crystal	symmetry	case	method	remark	result
NiAs-type MgTe	-	Sb on the Mg site	a hydrogen-like model (on r²SCAN+rVV10's band mass)	a hydrogen-like estimate	donor depth below E_c 0.01 eV; deepest defect transition level, from the nearer of the VBM and CBM 0.01 eV
Mg3Se2S	#9	Ni on the Mg site	r²SCAN+rVV10, against HSE06's band edges	-	donor depth below E_c 3.11 eV; acceptor CTL w.r.t. VBM 2.92 eV; deepest defect transition level, from the nearer of the VBM and CBM 0.93 eV
magnesium zinc tin arsenide (MgZnSn2As4)	#82	vanadium on the Sn site	r²SCAN+rVV10, against HSE06's band edges	-	donor depth below E_c 0.93 eV; acceptor CTL w.r.t. VBM 0.40 eV; deepest defect transition level, from the nearer of the VBM and CBM 0.40 eV
Bi3SbTe6	P21/m	interstitial Ag	a hydrogen-like model (on r²SCAN+rVV10's band mass)	a hydrogen-like estimate	donor depth below E_c 0.00 eV; deepest defect transition level, from the nearer of the VBM and CBM 0.00 eV
strontium scandium oxide (Sr2Sc2O5)	#12	vanadium on the Sc site	r²SCAN, against HSE06's band edges	-	donor depth below E_c 1.88 eV; acceptor CTL w.r.t. VBM 4.37 eV; deepest defect transition level, from the nearer of the VBM and CBM 2.00 eV
yttrium scandium nitride (YSc2N3)	#164	Zn interstitial defect	a hydrogen-like model (on r²SCAN's band mass)	a hydrogen-like estimate	donor depth below E_c 0.00 eV; deepest defect transition level, from the nearer of the VBM and CBM 0.00 eV
Ag3SbS4	#31	Cu interstitial defect	a hydrogen-like model (on r²SCAN's band mass)	a hydrogen-like estimate	donor depth below E_c 0.02 eV; deepest defect transition level, from the nearer of the VBM and CBM 0.02 eV
Al2BiP	I-42d	interstitial Li	a hydrogen-like model (on r²SCAN+rVV10's band mass)	a hydrogen-like estimate	donor depth below E_c 0.03 eV; deepest defect transition level, from the nearer of the VBM and CBM 0.03 eV
scandium selenide (Sc2Se3)	#70	Cl interstitial defect	r²SCAN, against HSE06's band edges	-	donor depth below E_c 0.35 eV; acceptor CTL w.r.t. VBM 1.11 eV; deepest defect transition level, from the nearer of the VBM and CBM 0.35 eV
α-PbO2-type SnO2	#60	Ni on the Sn site	r²SCAN, against HSE06's band edges	-	donor depth below E_c 2.14 eV; acceptor CTL w.r.t. VBM 2.31 eV; deepest defect transition level, from the nearer of the VBM and CBM 0.99 eV
scheelite-type YVO4	I41/a	Fe on V's site	r²SCAN, against HSE06's band edges	-	donor depth below E_c 2.91 eV; acceptor CTL w.r.t. VBM 1.93 eV
hexagonal antiperovskite Ba3SbN	-	N vacancy	a hydrogen-like model (on r²SCAN's band mass)	a hydrogen-like estimate	donor depth below E_c 0.00 eV
Hg3SeS2	#9	Mg interstitial defect	a hydrogen-like model (on r²SCAN+rVV10's band mass)	a hydrogen-like estimate	donor depth below E_c 0.00 eV; deepest defect transition level, from the nearer of the VBM and CBM 0.01 eV
Ag2HgGeSeS3	Cm	Ni on Ag's site	r²SCAN, against HSE06's band edges	-	donor depth below E_c 0.24 eV; deepest defect transition level, from the nearer of the VBM and CBM 0.24 eV; defect-related photoluminescence (PL) peak energy 0.61 eV; classical capture barrier 0.48 eV
calcium indium oxide (Ca3In2O6)	#26	Cu on the In site	r²SCAN, against HSE06's band edges	-	donor depth below E_c 3.08 eV; acceptor CTL w.r.t. VBM 1.85 eV; deepest defect transition level, from the nearer of the VBM and CBM 1.85 eV
lithium niobium oxide (LiNb3O8)	#14	Ru on the Nb site	r²SCAN, against HSE06's band edges	-	donor depth below E_c 3.07 eV; acceptor CTL w.r.t. VBM 2.81 eV; deepest defect transition level, from the nearer of the VBM and CBM 1.82 eV; defect-related photoluminescence (PL) peak energy 2.19 eV; classical capture barrier 1.94 eV
BiCoC3O3	I41/amd	Ni on Co's site	r²SCAN+rVV10, against HSE06's band edges	-	donor depth below E_c 0.87 eV; deepest defect transition level, from the nearer of the VBM and CBM 0.87 eV; defect-related photoluminescence (PL) peak energy 1.05 eV; classical capture barrier 0.85 eV
Zn2SiO4-IV	-	I interstitial defect	r²SCAN, against HSE06's band edges	-	donor depth below E_c 1.51 eV; deepest defect transition level, from the nearer of the VBM and CBM 1.51 eV
Ga7BN8	#8	vanadium on the Ga site	r²SCAN, against HSE06's band edges	-	donor depth below E_c 1.42 eV; deepest defect transition level, from the nearer of the VBM and CBM 1.53 eV
Ag2HgSiTe2Se2	#5	Li interstitial defect	a hydrogen-like model (on r²SCAN+rVV10's band mass)	a hydrogen-like estimate	donor depth below E_c 0.01 eV; deepest defect transition level, from the nearer of the VBM and CBM 0.01 eV
wurtzite AlN	P63mc	Hg on Al's site	r²SCAN, against HSE06's band edges	-	donor depth below E_c 4.80 eV; acceptor CTL w.r.t. VBM 1.52 eV; deepest defect transition level, from the nearer of the VBM and CBM 1.52 eV; defect-related photoluminescence (PL) peak energy 3.65 eV; classical capture barrier 7.75 eV
BeCN2	#119	Be interstitial	r²SCAN, against HSE06's band edges	-	donor depth below E_c 3.36 eV; acceptor CTL w.r.t. VBM 3.53 eV; deepest defect transition level, from the nearer of the VBM and CBM 1.64 eV
barium bismuth oxide (BaBi2O6)	#162	O interstitial	r²SCAN, against HSE06's band edges	-	donor depth below E_c 1.10 eV; deepest defect transition level, from the nearer of the VBM and CBM 1.10 eV
MgZnS2	P-4m2	interstitial S	r²SCAN, against HSE06's band edges	-	donor depth below E_c 3.31 eV; acceptor CTL w.r.t. VBM 3.34 eV; deepest defect transition level, from the nearer of the VBM and CBM 0.50 eV